Calculated properties

The (001) surface of W3Al2Si4 (C2) was studied in the study of adsorption in HSE06 (starting from r²SCAN's structures), where its oxygen adsorption energy calculated with the HSE06 hybrid functional equals -1.233 eV.